Simulation summary

non-crystalline Pb–Te–O (14.1 at.% Pb, 24 at.% Te and 62 at.% O); r2SCAN+rVV10 (remark: a learned potential made the glass); mass per unit volume 6.592 g/cm3; modulus of elasticity in tension 32.9 GPa; average cation coordination number 4.46; average bond distance 2.202 angstrom; E$_{form}$ -1.19 eV atom⁻¹
non-crystalline Ta–Zr–Al–Si–O (21.4 at.% Ta, 5.4 at.% Zr, 1.8 at.% Al, 1.5 at.% Si and 69.9 at.% O); r2SCAN+rVV10 (remark: a learned potential made the glass); mass per unit volume 6.772 g/cm3; modulus of elasticity in tension 101 GPa; average cation coordination number 5.61; average bond distance 1.973 angstrom; E$_{form}$ -3.12 eV atom⁻¹
non-crystalline Zr–Ti–Si–Y–O (16.5 at.% Zr, 8.8 at.% Ti, 6.1 at.% Si, 2.4 at.% Y and 66.3 at.% O); r2SCAN+rVV10 (remark: a learned potential made the glass); mass per unit volume 4.531 g/cm3; modulus of elasticity in tension 118 GPa; average cation coordination number 5.81; average bond distance 2.034 angstrom; E$_{form}$ -3.44 eV atom⁻¹
non-crystalline Ti–Ba–O (24.5 at.% Ti, 13.2 at.% Ba and 62.3 at.% O); r2SCAN+rVV10 (remark: a learned potential made the glass); mass per unit volume 4.527 g/cm3; modulus of elasticity in tension 73.9 GPa; average cation coordination number 6.26; average bond distance 2.315 angstrom; E$_{form}$ -3.37 eV atom⁻¹